Calculated properties

When a bilayer of GaSe-type GaInS2 (S-Ga-In-S from the bottom) on SnSe2 with its upper layer shifted 5/6 of the cell's long diagonal from AbC CbbC stacking (notation read upward, anions as capital letters, coherently strained to a shared lattice, AbC-AccA at 1/3) is calculated with r2SCAN+rVV10 (remark: not checked against measurements), the energy relative to AbC AccA stacking is 45.63 meV per unit cell, the interlayer spacing d (between the facing atomic planes) is 3.549 Å and the potential step (top vacuum minus bottom vacuum) is -309.1 mV.
We ran r2SCAN+rVV10 on a bilayer of GaSe-type Ga2SSe (Se-Ga-Ga-S from the bottom) on HfS2 in AbC BaaB stacking (stacking listed bottom to top, anions in uppercase, layers strained to a common in-plane lattice constant) (remark: not checked against measurements) and found that its energy relative to AbC AccA stacking is 12.85 meV per unit cell, its interlayer spacing d (between the facing atomic planes) is 3.252 Å, its potential step (top vacuum minus bottom vacuum) is -227.4 mV, its frequency of the shearing vibration between rigid layers is 11.3 1/cm, its LB mode frequency (rigid-layer approximation) is 27.6 1/cm and its interlayer charge transfer (electrons moved from the lower to the upper layer) is 0.15 ×10¹² cm⁻².